First-principles data

Crystal  Symmetry  Method  Remark  Energy of mixing from Ba2IrO4 and Sr2IrO4 in the I4/mmm structure [meV/atom]
orthorhombic Ir2Sr3BaO8  Amm2  DFT-r2SCAN  doubtful: the cell and its end members may not have kept one structure  6.724